Computed values

1. ordered BaZr$_{0.5}$Ti$_{0.5}$O$_{3}$ in P4/mmm, -1% strain applied along the [110] axis: LDA cell volume per atom 13.2 Å³/atom
2. technetium mononitride in Pm$\bar{3}$m, P = 6 GPa: LAK cell volume per atom 11.0 Å³/atom